Simulation summary

- hafnium tin sulfide (HfSnS4) (Imma): PET-MAD-S 1.6 (machine-learned potential) (remark: without LO-TO splitting) ω_max(Γ) 334 cm⁻¹
- Al3NAs2 (I-4m2): revTPSS (remark: doubtful: it includes the strain energy of another functional's geometry) formation energy -0.49 eV per atom
- Al3InAsSb3 (R3m): PBEsol+D3(BJ) (remark: doubtful: it includes the strain energy of another functional's geometry) formation energy -0.06 eV per atom
- indium aluminum phosphide (In2AlP3) (P-3m1), (10-10)-oriented surface, 13.0 Å thick: PBE (remark: doubtful: it includes the strain energy of another functional's geometry) γ_surf 0.53 J/m2
- sodium ferrate(IV) (Na4FeO4) (P-1), substitutional magnesium on the sodium site (Mg_Na) (site 3 of 4), doped with 6.25% magnesium: LDA total magnetization of the cell 17 μB, highest spin moment of any atom 3.894 μB
- barium silver arsenide (BaAgAs) (P63/mmc), (11-20)-oriented surface, 9.1 Å thick: PBEsol IP 3.41 eV
- scandium indium gallium nitride (Sc2InGaN4) (Pmm2): PBEsol Ga–neighbour distance averaged over the 6 closest atoms 2.210 Å
- Al7GaP2As6 (Imm2): GFN1-xTB (tight binding) atomic volume 21.7 Å³ per atom
- In5PAs4 (R3m), (11-20)-oriented surface, 8.6 Å thick: PBEsol mean distance to the closest neighbouring atom 2.593 Å, z_max − z_min of the slab's atomic positions 7.067 Å, shortest interatomic distance 2.518 Å
- cubic cadmium fluoride: r2SCAN longitudinal wave speed cL in a polycrystal 4.994 km s⁻¹, shear sound speed (polycrystalline) 2.330 km s⁻¹, ΘD (elastic) 331.8 K [measured: longitudinal speed of sound 4.829 km/s (fluorite, 295 K, Hill average of single-crystal constants, ultrasonic pulse), transverse speed of sound 2.26 km/s (fluorite, 295 K, Hill average of single-crystal constants, ultrasonic pulse), Debye temperature 337 K (fluorite, from elastic constants)]
- titanium niobium oxide (TiNbO4) (I-4m2), (100)-oriented surface, 7.9 Å thick: PBE work function 3.79 eV
- SnSiGe2 (P3m1), (11-20)-oriented surface, 8.2 Å layer with hydrogen surface passivation: WC computed VBM–CBM gap 1.37 eV
- platinum palladium silicide (PtPdSi2) (Pmn21), (100)-oriented surface, 7.1 Å thick: PBE work function 4.72 eV
- gallium(II) sulfide (GaS) (P-6m2): LDA directionally averaged hole effective mass (harmonic mean) 0.369 m_e
- SiP, neutral P vacancy (site 2 of 3) in a sheet, 36-atom cell: LDA (remark: doubtful) work function 5.57 eV
- Hf3Se5Te (Cm), ultrathin sheet, 2-layer slab: PBEsol computed VBM–CBM gap 0.00 eV
- orthorhombic KO4Cl, (001)-oriented surface, 10.9 Å thick: PBEsol IP 7.43 eV
- Pb5S4Te (I4/m), (110) surface, 20.1 Å film: PBE (remark: doubtful: it includes the strain energy of another functional's geometry) γ_surf 0.31 J/m2
- Al3BP4 (P-43m): r2SCAN theoretical density 2.463 g/cm3, mean distance to the closest neighbouring atom 2.174 Å, lattice parameter a 5.258 Å, B–neighbour distance averaged over the 4 closest atoms 2.066 Å, Al–neighbour distance averaged over the 4 closest atoms 2.356 Å
- Ti2TaNbRu4 intermetallic (P4/mmm), neutral titanium-on-niobium antisite defect (Ti_Nb), relative to the pure elements, supercell of 32 atoms: SevenNet-0 (machine-learned potential) ΔEf -1.30 eV
- yttrium scandium nitride (YSc4N5) (Immm), substitutional titanium on the scandium site (Ti_Sc) (site 1 of 2), doped with 12.5% titanium: r2SCAN lattice parameter a 3.210 Å, lattice parameter b 4.582 Å, lattice constant c 16.13 Å, average nearest-neighbor distance at the 6-coordinate dopant site 2.184 Å, change in average atomic volume -2.244 %
- lithium indium oxide (LiInO2) (I41/amd), (110)-oriented surface, 9.2 Å thick: r2SCAN IP 5.64 eV
- LaYAl2O6 (Imm2), Cd substituting for Al, 1 in 8: r2SCAN total magnetization of the cell 1 μB, highest spin moment of any atom 0.120 μB
- L12 TiCo3, (111)-oriented surface, 6.1 Å thick: PBEsol γ_surf 2.64 J/m2
- strontium iron oxide (Sr2FeO4), film, in (001) orientation,, ca. 12 Å thick, in the ordered crystal's own setting, outermost Sr sites occupied by Cd: PBE mean distance to the closest neighbouring atom 2.079 Å, vertical distance between the top and bottom atoms 9.980 Å, substituent–host NN distance in the slab 2.492 Å
- magnesium nickel fluoride (MgNiF4) (Cmmm): PBE bulk modulus K 98 GPa
- Ti12In2GaSn intermetallic (P-6m2): r2SCAN (remark: doubtful: it includes the strain energy of another functional's geometry) formation energy -0.25 eV per atom
- magnesium mercury telluride (MgHg2Te3) (I-4m2): PBE (remark: doubtful: it includes the strain energy of another functional's geometry) formation energy -0.39 eV per atom
- 2H-tungsten diselenide, substitutional niobium on the tungsten site (Nb_W), on 1 of 8 sublattice sites: LDA computed largest Eg near the Fermi energy 0.696 eV, computed highest occupied to lowest unoccupied eigenvalue gap 0.000 eV [measured: undoped WSe2 (2H, P63/mmc): band gap 1.2 eV (bulk, indirect)]
- BaFeNiAl9 (P-6m2): PBE N(E) within ~0.4 eV of EF 0.272 states/eV per atom
- 4H-gold, (0001)-oriented surface, 16.8 Å thick: PBE work function 5.23 eV [measured: Au (Fm-3m): work function 5.31 eV (photoelectric)]
- Fe7Co intermetallic (I4/mmm), at a (001) biaxial strain of -2.4%: PBEsol spin polarization P close to the Fermi level 18.55 %, highest spin moment of any atom 2.407 μB